DFT results

With PBEsol, we obtain for the band of the Hf-N stretch of N bonded to two C and Hf (mixed with the skeletal bend at N bonded to two C and Hf; rock of CH3 bonded to N; 2 modes per cell) at the reacting site after the step Ge-O-H* + Hf(NMe2)4 → Ge-O-Hf(NMe2)3* + HNMe2 (earlier: GeCl4 binds at O-H and loses Cl as HCl, then H2O replaces the grafted group's Cl with OH, releasing HCl (three times)) on α-cristobalite SiO2(101) with 4.9 single silanols per nm² (1.6 nm² cell) (remark: not checked against measurements; the product may have lower forms; rough, from few k-points) an integrated IR absorption intensity per cell, summed over both in-plane polarisations of 96 km/mol.